Crystal & Space group & Case & Functional & Remark & Result \\
\hline
Tb2S3 & Pnma & Y on Tb's site, site 4c at 0.01 0.25 0.19, in the growth that favours it most & r²SCAN with HSE06 band edges & - & defect formation energy E^f for a mid-gap Fermi level -0.01 eV \\
sapphire (Al$_{2}$O$_{3}$) & - & F substitutional on O next to an O vacancy & HSE06 & F_O–v_O(-2) has rearranged away from the named sites; at or just beyond a band edge in HSE06 & (2−/3−) thermodynamic transition level above the valence band edge 8.15 eV; (2−/3−) thermodynamic transition level below the conduction band edge -0.05 eV \\